HfSnS4 in C2/c by DFT (r2SCAN) => E<sub>form</sub> -1.00 eV/atom